Calculated properties

bare Mo(110), surface Mo atom (bonded to 10 Mo, and to Cl and Hf of the adsorbate; 0.1 Å below the adsorbate-free surface's top heavy atom) beside reacted HfCp2Cl2 (split into C10H9ClHf (on Mo), H (on Mo) and Cl (on Mo)), coverage 0.89 per nm² / RPBE ΔSCF on r²SCAN+rVV10 geometries (remark: its lab check passed, but had no case like this; other products may be lower) / binding energy of the Mo 3d5/2 photoemission line (zero at the Fermi level, calibrated using one measured line) 227.52 eV / Mo 3d5/2 core-level shift with respect to the substrate line -0.38 eV
elementary step ScI3* → ScI2* + I* at the Al/Sc-terminated (111) surface of Al3Sc / optB88-vdW//rev-vdW-DF2 (remark: this method puts whole depositions too far uphill) / ΔE_rxn (species adsorbed separately) 0.68 eV
nickel (Ni) (Fm-3m), nickel vacancy diffusion, path: a nearest-neighbour hop / DFT (PBEsol) (remark: the same calculation in RPBE missed its lab check) / volume of migration, defined as +∂Em/∂p 1.6 Å³ / ∂Em/∂ε_biax in the (111) plane, tensile strain positive -33 meV/% / lowest (signed) strain coefficient of the migration energy among orientations, under uniaxial tension along [100] -85 meV/% / upper limit over orientations of the slope of hopping barrier versus tensile strain, uniaxial loading along [100] 33 meV/%
Al4Ca (I4/mmm), interstitial Al, in an open site, not as a dumbbell, lowest such form found / r2SCAN meta-GGA / relaxation volume in a 125-site supercell 23.1 Å³
(Y,Ti):HfO2, tetragonal P42/nmc, 6.25% Y plus 3.12% Ti cation-site substitution with compensating vacancies on 1.56% of O sites, zero external stress, random alloy modelled by one Hf29Y2TiO63 SQS / DFT (PBEsol) (remark: the same calculation in r2SCAN+rVV10 missed its lab check) / average clamped static dielectric constant 41.4 / smallest principal value of εr^S (static) 22.2 / intermediate principal static dielectric constant at constant strain 49.8 / largest eigenvalue of the static dielectric tensor at fixed strain 52.1
L21 Ni2ScAl / HSE06 hybrid DFT (remark: not checked against measurements; this method has a lower state, which isn't used) / areal ballistic conductance for transport normal to the (001) plane 0.732 ×10¹⁵ S/m² / areal ballistic conductance for transport normal to the (110) plane 0.859 ×10¹⁵ S/m² / areal ballistic conductance for transport normal to the (111) plane 0.942 ×10¹⁵ S/m² / orientation-averaged ballistic conductance per unit area 0.854 ×10¹⁵ S/m²
CuP10 (P-1) / rev-vdW-DF2 / nearest Cu–P separation 2.252 Å / shortest P-P interatomic distance 2.175 Å
gaseous CClBrI2⁺, doublet, rearranged, cation of: bromochlorodiiodomethane / ωB97X-D3(BJ) / carbon–chlorine distance 1.715 Å / carbon–bromine distance 1.885 Å / closest C-I distance 2.143 Å
gas-phase dissociative electron attachment e⁻ + GeMeF → GeMe + F⁻ / PBE0-D3(BJ)//ωB97X-D3(BJ) (remark: not checked against measurements) / reaction threshold energy from thermochemistry at 0 K 2.09 eV
the reaction MoH2(Cp)* → MoH(Cp)* + H* on Si-terminated hexagonal MoSi2(10-11) / r²SCAN+rVV10//rev-vdW-DF2 (remark: the same calculation in rev-vdW-DF2 missed its lab check) / Ea from the adsorbed reactant 0.29 eV
ZrO2 in the polar orthorhombic Pca2_1 structure with Gd replacing 12.5% and Si replacing 6.25% of the cations, charge-balanced by vacancies on 3.12% of the O sites, zero stress, single Zr26Gd4Si2O62 SQS, single domain, axis 1 ∥ long axis, axis 3 ∥ P (fluorite reference) / r²SCAN+rVV10 (remark: not checked against measurements; the polar phase is strongly distorted; functionals disagree widely) / piezoelectric coefficient d33 -3.0 pm/V / clamped-film piezoelectric coefficient d33,f along c -1.59 pm/V
clean Cu(111), ordered monolayer of the phosphonic acid C10H6F17O3P (R-PO(OH)2 → RPO3* + H2, R = 1H,1H,2H,2H-perfluorodecyl), grafting density 3.04 molecules/nm², 1 per simulation cell / rev-vdW-DF2 (remark: not checked against measurements) / energy change per molecule on reaction of the gas with the uncoated surface (negative if energy is released) -1.22 eV / energy change per unit area on reaction of the gas with the uncoated surface (negative if energy is released) -3.7 eV/nm² / work function of the unfunctionalized surface 5.06 eV
layered hexagonal (held flat) GaN with In on 16.7% of the cation sites, stress-free, one quasi-random Ga40In8N48 cell / r2SCAN meta-GGA (remark: not checked against measurements) / unit-cell edge length a 3.368 Å / lattice parameter c 4.828 Å
amorphous 3:2:1 indium-gallium-zinc oxide, O atom (bonded to 3 In and 1 Zn at 2.07 to 2.25 Å), quenched structure 2, no defects / HSE06 on r²SCAN geometries (remark: such values missed their lab check; a learned potential made the glass) / oxygen-17 quadrupolar coupling C_Q -2.67 MHz
gas-phase reaction AlH(NMe2)2 → Al(NMe2)2 + H / ωB97M-V//PBE0-D3(BJ) (remark: not checked against measurements) / reaction enthalpy for bond cleavage at 298 K 375.5 kJ/mol / ΔG (298 K, 1 bar) 341 kJ/mol / ΔG (500 K, 1 bar) 316 kJ/mol / ΔG (700 K, 1 bar) 292 kJ/mol
gas-phase NH2⁺ formation via e⁻ + LaBr2(NH2) → LaBr2 + NH2⁺ + 2e⁻ / CCSD(T)//ωB97X-D3(BJ) (remark: not checked against measurements) / reaction threshold energy from thermochemistry at 0 K 15.40 eV
SiMe3Cl adsorbed on bare rutile TiO2(110), adsorbed as the whole molecule, 0.87 per square nanometre / r²SCAN+rVV10 (remark: at best metastable, as a reacted form is lower in r2SCAN+rVV10) / Bader net charge on the adsorbed molecule or its fragments 0.07 e / shift in the local vacuum level above the surface upon adsorption -1.00 eV
bare TiN(100), RuO4 adsorbed on a full inhibitor layer of butylphosphonic acid (bound by BuPO3H2 → PC4H10O3* + ½ H2; 5.6 per nm²), less one molecule per cell,, 1.78 nm² cell, gas at 10 Pa / transition-state theory on r²SCAN+rVV10 (remark: not checked against measurements; its electronic state is in doubt; the adsorbed precursor is ionized, so this holds only at about one per cell; with estimated vibrations) / lg θeq for molecular adsorption at 250 °C, with no reactions considered 0.0
3C-SiC:Ga (F-43m, [Ga] = 1.8×10²¹ cm⁻³, 3.7% of Si sites), periodically doped with neutral impurities, r2SCAN cell parameters from before doping, excluding SOC / HSE06 on r²SCAN geometries (remark: this method missed its lab check) / computed Eg(doped) − Eg(undoped), taken between host-like band edges -0.152 eV
the gas-phase dissociation SbF⁻ → Sb + F⁻ / ωB97M-V//ωB97X-D3(BJ) (remark: not checked against measurements) / ΔE of dissociation at 0 K 2.15 eV
oxygen vacancy (V_O) in amorphous indium gallium zinc oxide with In:Ga:Zn = 1:2:1 / r2SCAN meta-GGA (remark: a learned potential made the glass; not checked against measurements; the RPA puts such levels lower in energy) / standard deviation over sites of the Fermi level at which charge states +2 and 0 have equal formation energy 0.36 eV / site-to-site variation (standard deviation) of the +2/0 level, after any energetically favorable hop at each charge 0.36 eV / standard deviation among sites of the +2/0 charge transition level, both charge states confined to one site 0.32 eV
ABC-type thermal ALD of Ru on Ru(0001) (A = RuH2(PF3)4, B = O2, C = NH3), doses: 10 Pa for 2 s then 100 Pa for 10 s then 100 Pa for 10 s, with 5 s purges / a mean-field microkinetic model on optB88-vdW//rev-vdW-DF2 (worse than guessing on published processes) (remark: this model missed its lab check; unlimited, CVD-like growth from an endless supply of gas, with solid RuO2 favoured) / net growth per cycle (GPC) of Ru at 100 °C 0.60 atoms/nm² / net growth per cycle (GPC) of Ru at 300 °C 0.21 atoms/nm²
Rh (Fm-3m), H trapped at a vacancy, H next to 3 Rh / r2SCAN meta-GGA / H Bader charge -0.09 e / V_Bader(H) 3.8 Å³
baddeleyite-type hafnium oxide, nickel substituting for hafnium, charge +2, spin 1, about C1 symmetry, nucleus: Hf with 7 O at 2.01 to 2.28 Å, 4.04 Å from the atom with the most spin / PBEsol on HSE06 geometries (remark: a lower, rearranged state exists) / site spin magnetisation (Voronoi-cell integration) -0.009 electrons